Computed values

With r2SCAN, we obtain for C54 TiGe2 in Fddd (remark: without LO-TO splitting) a highest-frequency Γ mode without LO–TO splitting of 314 cm^-1.
With PBEsol, we obtain for CuAgSO4 in I-4, no. 82 (remark: without LO-TO splitting) a highest-frequency Γ mode without LO–TO splitting of 995 cm^-1.
With PBEsol, we obtain for HfSb2 in P4/nmm (+6.75% shear strain between [110] and [001]) (remark: without LO-TO splitting) a highest-frequency Γ mode without LO–TO splitting of 207 cm^-1.
With r2SCAN, we obtain for CdZn4Se5 in I-4m2 (remark: without LO-TO splitting) a highest-frequency Γ mode without LO–TO splitting of 236 cm^-1.
With r2SCAN, we obtain for MgZr3N in Pmmm (at 12 GPa) (remark: without LO-TO splitting) a highest-frequency Γ mode without LO–TO splitting of 617 cm^-1.
With r2SCAN, we obtain for L10 NiPt (remark: without LO-TO splitting) a highest-frequency Γ mode without LO–TO splitting of 236 cm^-1.
Calculations on ZnSnN2 in R3m with PBEsol (remark: without LO-TO splitting) yield a highest-frequency Γ mode without LO–TO splitting of 624 cm^-1.
With PBEsol, we obtain for Ga2Al2As3Sb in R3m, no. 160 (remark: without LO-TO splitting) a highest-frequency Γ mode without LO–TO splitting of 355 cm^-1.
With PBEsol, we obtain for Be4SO3 in Amm2, no. 38 (+1% biaxial strain in the (001) plane) (remark: without LO-TO splitting) a highest-frequency Γ mode without LO–TO splitting of 892 cm^-1.
Calculations on W3MoS4Te4 in P3m1 (-2% biaxial strain in the (0001) plane) with rVV10 (remark: without LO-TO splitting) yield a highest-frequency Γ mode without LO–TO splitting of 401 cm^-1.
With MACE-MPA-0 (machine-learned potential), we obtain for Al5P2As2Sb in R3m, no. 160 (at 6 GPa) (remark: without LO-TO splitting) a highest-frequency Γ mode without LO–TO splitting of 481 cm^-1.
Calculations on Al4Se3S2 in C2/m, no. 12 with r2SCAN (remark: without LO-TO splitting) yield a highest-frequency Γ mode without LO–TO splitting of 365 cm^-1.
Calculations on Sn2STeSe2 in Cm with r2SCAN+D3(BJ) (remark: without LO-TO splitting) yield a highest-frequency Γ mode without LO–TO splitting of 349 cm^-1.
With LDA, we obtain for Mg6In2N in Fm-3m, no. 225 (remark: without LO-TO splitting) a highest-frequency Γ mode without LO–TO splitting of 450 cm^-1.
Calculations on MgCd3Zn2Se6 in P3m1, no. 156 (+2.4% biaxial strain in the (11-20) plane, other dimensions held) with PBEsol (remark: without LO-TO splitting) yield a highest-frequency Γ mode without LO–TO splitting of 285 cm^-1.
Calculations on WMoIrCo in Pmmm, no. 47 (+2.4% biaxial strain in the (001) plane, other dimensions held) with r2SCAN (remark: without LO-TO splitting) yield a highest-frequency Γ mode without LO–TO splitting of 198 cm^-1.